1. Pd at the coincidence interface of Mo(001) with TiN(001), one solute atom per 0.79 nm², matched at 8:9 surface cells, rotated by 45°, TiN strained by -0.7% and -0.7%: PBEsol (remark: the same calculation in r2SCAN missed its lab check; an idealized interface, with no sites tried inside the TiN) solute-induced change in the work of separation per solute atom in the Rice-Wang model, solute on the TiN side after fracture (negative = embrittling) 3.45 eV
2. Cl-for-Si substitution at the coherent TiSi<sub>2</sub>(C54)(001)/O-terminated SiO<sub>2</sub>(α-quartz)(0001) interface, 1 solute atom/0.59 nm², supercell matching 1:1 surface cells, rotation θ = 0.1°, ε(SiO<sub>2</sub>) = -2.9%, -3.4%, with a < b < c: PBEsol (remark: the same calculation in r2SCAN missed its lab check; an idealized interface, with no sites tried inside the SiO2; the fracture surfaces are metastable; the conductor would break within itself first; the bare oxygen-rich face may have a lower form) solute-induced change in the work of separation per solute atom in the Rice-Wang model, solute on the TiSi<sub>2</sub> side after fracture (negative = embrittling) -1.91 eV
3. Ni impurity at the Sigma 3 (112) symmetric tilt boundary about [1-10] in bcc Mo, one impurity atom per 0.73 nm²: RPBE (remark: only its sign in r2SCAN was checked against measurements) solute-induced change in the work of separation per solute atom in the Rice-Wang model, lowest-energy site on either fracture surface (negative = embrittling) -0.61 eV
4. C11b MoSi<sub>2</sub> with W substituted on Si sites at the (112)[1-10] symmetric tilt grain boundary, one impurity atom per 0.82 nm²: RPBE (remark: not checked against measurements) Rice-Wang change in work of separation per solute atom, solute left in its as-cleaved position (negative if embrittling) 0.25 eV
5. interfacial N at coincident Mo(110)/Ti(0001), 1 solute per 1.05 nm², 15:14 surface unit cell match, twist angle 0.4°, Ti strain 1.4% and -0.6%: RPBE (remark: the same calculation in r2SCAN missed its lab check; an idealized interface, with no sites tried inside the Ti; the partner has distorted; the host has moments that may be an artifact) Rice-Wang embrittlement energy per solute atom, signed negative for embrittlers and positive for cohesion enhancers, solute ending up on the Ti fracture surface -0.02 eV
6. Cu segregant at the Ti-terminated Ru(0001)/TiN(111) coincidence interface, solute coverage 1 atom per 1.01 nm², 16:13 coincidence cell, 13.9° rotation, TiN strained 0.3% and 0.3%: r²SCAN (remark: this method missed its lab check; an idealized interface, with no sites tried inside the TiN; the conductor would break within itself first) Rice-Wang embrittlement energy per solute atom, signed negative for embrittlers and positive for cohesion enhancers, solute ending up on the Ru fracture surface -0.21 eV, solute-induced change in work of separation, with the solute on the Ru side after fracture -0.03 J/m²
7. Ti substituting for Al at the (101)[010] symmetric tilt grain boundary in θ-CuAl2, one solute atom per 0.92 nm²: r²SCAN (remark: not checked against measurements; a lower structure of the clean boundary exists) solute-induced change in the work of separation per solute atom in the Rice-Wang model, lowest-energy site on either fracture surface (negative = embrittling) 0.25 eV, change in ideal work of separation per area, solute in its most stable free-surface site on either side 0.04 J/m², free surface segregation energy E<sub>seg</sub> (bulk CuAl<sub>2</sub> substitutional reference, solute in its lowest-energy site on either fracture surface, exothermic negative) 0.13 eV
8. Al at the Σ7 (321)[-111] symmetric tilt grain boundary in fcc Cu, one solute atom per 0.96 nm²: RPBE (remark: only its sign in r2SCAN was checked against measurements) solute-induced change in the work of separation per solute atom in the Rice-Wang model, lowest-energy site on either fracture surface (negative = embrittling) 0.08 eV
9. F at the coincidence boundary between W (001) and TiN (001), solute coverage 1 atom per 0.80 nm², 8:9 coincidence cell, 45° rotation, TiN strained -0.2% and -0.2%: PBEsol (remark: the same calculation in r2SCAN missed its lab check; an idealized interface, with no sites tried inside the TiN) Rice-Wang embrittlement energy per solute atom, signed negative for embrittlers and positive for cohesion enhancers, solute ending up on the W fracture surface -1.99 eV
10. S at the Σ5 (001) twist boundary in face-centred cubic Rh, one impurity atom per 0.72 nm²: PBEsol (remark: only its sign in r2SCAN was checked against measurements) Rice-Wang change in work of separation per solute atom, solute left in its as-cleaved position (negative if embrittling) -1.93 eV
11. Ru substituting for Si at the (110) twin boundary in MnP-type NiSi, one solute atom per 0.68 nm²: r²SCAN (remark: not checked against measurements; a lower, rearranged form isn't counted; the fracture surfaces are metastable) Rice-Wang change in work of separation per solute atom, solute left in its as-cleaved position (negative if embrittling) -0.48 eV, change in work of separation per area, solute retained at the site exposed by cleavage -0.11 J/m², FS segregation energy of the solute from a substitutional site in bulk NiSi, solute remaining at the site exposed by cleavage (negative = bound) -1.68 eV
12. substitutional Ag at the Ru site of the Σ5 (310)[001] symmetric tilt grain boundary in CsCl-type RuAl, one impurity atom per 0.84 nm²: PBEsol (remark: not checked against measurements) solute-induced change in the work of separation per solute atom in the Rice-Wang model, lowest-energy site on either fracture surface (negative = embrittling) -1.03 eV
13. S substituting for Si at the coincidence interface of Si-terminated CoSi2(111) with two sheets of graphene, solute density one per 1.10 nm², 3:7 coincidence cell, 10.9° rotation, graphene strained by 0.1% and 0.1%: RPBE+D4 (remark: the same calculation in r2SCAN missed its lab check; an idealized interface, with no sites tried inside the graphene) solute-induced change in the work of separation per solute atom in the Rice-Wang model, solute on the CoSi<sub>2</sub> side after fracture (negative = embrittling) 0.00 eV
14. Cl substituting for Si at the coincidence interface of C54 TiSi2(001) with Ti-terminated TiN(111), 1 solute atom/1.38 nm², supercell matching 7:19 surface cells, rotation θ = 4.2°, ε(TiN) = -3.1%, -3.6%, with a < b < c: PBEsol (remark: the same calculation in r2SCAN missed its lab check; an idealized interface, with no sites tried inside the TiN; the host has moments that may be an artifact; the interface was relaxed in a higher electronic state; the fracture surfaces are metastable; the conductor would break within itself first) solute-induced change in the work of separation per solute atom in the Rice-Wang model, solute on the TiN side after fracture (negative = embrittling) -2.42 eV
15. N interstitial at the coincidence-lattice interface between NiAl(110) and Ru(0001), 1 solute per 0.93 nm², 8:15 surface unit cell match, twist angle 30°, Ru strain -0.2% and -2.2%: RPBE (remark: the same calculation in r2SCAN missed its lab check; an idealized interface, with no sites tried inside the Ru; the conductor would break within itself first) solute-induced change in the work of separation per solute atom in the Rice-Wang model, solute on the NiAl side after fracture (negative = embrittling) -0.58 eV
16. Mg at the symmetric [1-210] tilt grain boundary with (10-11) boundary plane in hcp Ru, one impurity atom per 0.66 nm²: PBEsol (remark: only its sign in r2SCAN was checked against measurements) Rice-Wang change in work of separation per solute atom, solute left in its as-cleaved position (negative if embrittling) -1.33 eV
17. C at the coincidence interface of Mo(110) with Si-terminated 3C-SiC(111), one solute atom per 0.84 nm², matched at 6:5 surface cells, rotated by 19.5°, SiC strained by 2.3% and 0.2%: RPBE (remark: the same calculation in r2SCAN missed its lab check; an idealized interface, with no sites tried inside the SiC) Rice-Wang embrittlement energy per solute atom, signed negative for embrittlers and positive for cohesion enhancers, solute ending up on the Mo fracture surface -0.21 eV
18. Ni substituting for Rh at the Σ3 (111)[1-10] symmetric tilt grain boundary in CsCl-type RhAl, one solute atom per 0.61 nm²: PBEsol (remark: not checked against measurements; the fracture surfaces are metastable) solute-induced change in the work of separation per solute atom in the Rice-Wang model, lowest-energy site on either fracture surface (negative = embrittling) -0.62 eV
19. S substituting for Ti at the coincidence interface of C54 TiSi2(001) with Ta-terminated WC-type TaN(0001), one solute atom per 1.38 nm², matched at 7:19 surface cells, rotated by 4.2°, TaN strained by -1.2% and -1.8%, with a the shortest axis and c the longest: r²SCAN (remark: this method missed its lab check; an idealized interface, with no sites tried inside the TaN; the host has moments that may be an artifact; the conductor would break within itself first) solute-induced change in the work of separation per solute atom in the Rice-Wang model, solute on the TiSi<sub>2</sub> side after fracture (negative = embrittling) -2.31 eV, ΔW<sub>sep</sub>/A, solute on the TiSi<sub>2</sub> fracture surface -0.27 J/m²
20. P at the Σ9 symmetric tilt grain boundary with [1-10] tilt axis and (221) habit plane in fcc Ir, one impurity atom per 0.89 nm²: PBEsol (remark: only its sign in r2SCAN was checked against measurements) Rice-Wang change in work of separation per solute atom, solute left in its as-cleaved position (negative if embrittling) -1.46 eV
21. Mn_Si at the Σ11 (113)[1-10] symmetric tilt grain boundary in CaF2-type CoSi<sub>2</sub>, one impurity atom per 0.94 nm²: RPBE (remark: not checked against measurements; the fracture surfaces are metastable) Rice-Wang change in work of separation per solute atom, solute left in its as-cleaved position (negative if embrittling) 0.35 eV
22. B at the Ir(111)‖3C-SiC(111) coincidence interface, SiC being Si-terminated, solute coverage 1 atom per 0.77 nm², 4:3 coincidence cell, 30° rotation, SiC strained 1.9% and 1.9%: PBEsol (remark: the same calculation in r2SCAN missed its lab check; an idealized interface, with no sites tried inside the SiC; the conductor would break within itself first; includes a transfer of charge that parted faces wouldn't have) solute-induced change in the work of separation per solute atom in the Rice-Wang model, solute on the SiC side after fracture (negative = embrittling) -0.38 eV
23. substitutional Cu at the Ni site of the Σ5 (310)[001] symmetric tilt grain boundary in CsCl-type NiAl, one impurity atom per 0.78 nm²: r²SCAN (remark: not checked against measurements; the host has moments that may be an artifact) Rice-Wang change in work of separation per solute atom, solute left in its as-cleaved position (negative if embrittling) -0.47 eV, change in work of separation per area, solute retained at the site exposed by cleavage -0.10 J/m², FS segregation energy of the solute from a substitutional site in bulk NiAl, solute remaining at the site exposed by cleavage (negative = bound) -0.73 eV
24. Al segregant at the Ti-terminated Ir(111)/TiN(111) coincidence interface, solute coverage 1 atom per 1.02 nm², 16:13 coincidence cell, 13.9° rotation, TiN strained 0.8% and 0.8%: PBEsol (remark: the same calculation in r2SCAN missed its lab check; an idealized interface, with no sites tried inside the TiN; the conductor would break within itself first) solute-induced change in the work of separation per solute atom in the Rice-Wang model, solute on the TiN side after fracture (negative = embrittling) 1.54 eV
25. Th at the coincidence interface of Ir(111) with two sheets of graphene, solute density one per 0.83 nm², 13:16 coincidence cell, 13.9° rotation, graphene strained by -0.5% and -0.5%: RPBE+D4 (remark: the same calculation in r2SCAN missed its lab check; an idealized interface, with no sites tried inside the graphene) Rice-Wang embrittlement energy per solute atom, signed negative for embrittlers and positive for cohesion enhancers, solute ending up on the Ir fracture surface -0.01 eV
26. carbon substituted for silicon at the (101) twin boundary in C54-structured TiSi<sub>2</sub>, A = 0.80 nm² per solute, unit cell set with c > b > a: RPBE (remark: not checked against measurements) solute-induced change in the work of separation per solute atom in the Rice-Wang model, lowest-energy site on either fracture surface (negative = embrittling) -1.01 eV
27. Sn at the Cu(111)/Ta-terminated rock-salt TaN(111) coincidence interface, solute coverage 1 atom per 0.72 nm², 13:9 coincidence cell, 13.9° rotation, TaN strained -2.3% and -2.3%: RPBE (remark: the same calculation in r2SCAN missed its lab check; an idealized interface, with no sites tried inside the TaN; the partner has distorted; the conductor would break within itself first) solute-induced change in the work of separation per solute atom in the Rice-Wang model, solute on the TaN side after fracture (negative = embrittling) -1.23 eV
28. Cd at the Σ9 (221)[1-10] symmetric tilt grain boundary in fcc Al, one solute atom per 0.96 nm²: RPBE (remark: only its sign in r2SCAN was checked against measurements) Rice-Wang change in work of separation per solute atom, solute left in its as-cleaved position (negative if embrittling) -0.42 eV
29. interfacial Cl at coincident Ir(111)/Ti(0001), 1 solute per 1.02 nm², 16:13 surface unit cell match, twist angle 13.9°, Ti strain 2.7% and 2.7%: PBEsol (remark: the same calculation in r2SCAN missed its lab check; an idealized interface, with no sites tried inside the Ti; the interface's composition is only metastable; a lower structure may exist; a lower, rearranged form isn't counted; the conductor would break within itself first) Rice-Wang embrittlement energy per solute atom, signed negative for embrittlers and positive for cohesion enhancers, solute ending up on the Ir fracture surface -3.96 eV
30. interstitial O at the coincidence interface of Si-terminated NiSi2(111) with Ti-terminated TiN(111), one solute atom per 0.88 nm², matched at 7:12 surface cells, rotated by 10.9°, TiN strained by -2.8% and -2.8%: PBEsol (remark: the same calculation in r2SCAN missed its lab check; an idealized interface, with no sites tried inside the TiN; the conductor would break within itself first) solute-induced change in the work of separation per solute atom in the Rice-Wang model, solute on the NiSi<sub>2</sub> side after fracture (negative = embrittling) 0.53 eV